DFT results

BiHgNa2 (Cmcm, #63)
functional: HISS
calculated E_gap: 0.0 eV

anatase-type TaNO, -0.75% (001) biaxial strain
functional: HSE
calculated E_gap: 2.7 eV
observed: unstrained TaNO (P21/c): band gap = 2.5 eV (approximate value)

K2PdF3Cl (Amm2)
functional: HSE
calculated E_gap: 3.5 eV

ordered Lu2S2Te0.5Se0.5 (C2/m, #12), cell parameters taken from Y4S4TeSe
functional: HSE
calculated E_gap: 2.7 eV

Al2InN3 (P3m1, #156), P = 4.5 GPa
functional: HSE
calculated E_gap: 2.4 eV

KAgTe (P63/mmc)
functional: r²SCAN
calculated E_gap: 0.9 eV

PtLiH (P4/mmm, #123)
functional: DFT-LDA
calculated E_gap: 0.0 eV

TlAuBa2O4 (P4/mmm, #123), cell parameters taken from Ba2AuInO4
functional: DFT-LDA
calculated E_gap: 0.0 eV

BeCaSrP2 (Cmc2_1, #36)
functional: HSE
calculated E_gap: 1.5 eV

ZrPt3S5Te3 (P3m1, #156)
functional: BEEF-vdW
calculated E_gap: 0.0 eV

ordered CdS0.75Te0.125Se0.125 (Pm, #6), cell parameters taken from Hg8S6TeSe
functional: HSE
calculated E_gap: 1.8 eV

PtIrWV (Pmmm, #47), cell parameters taken from VWIrNi
functional: HSE
calculated E_gap: 0.0 eV

Li2RbF3 (I4/mmm, #139)
functional: DD-RSH-CAM
calculated E_gap: 13.6 eV

Tl2LaCsI6 (R3, #146), cell parameters taken from RbLaTl2I6
functional: WC
calculated E_gap: 2.7 eV

Rb2CsBr3 (P-3m1, #164)
functional: DD-r²SCANH
calculated E_gap: 7.3 eV

ordered Sc0.25Al0.5Ga0.25N (Pmm2, #25)
functional: r²SCANh
calculated E_gap: 3.8 eV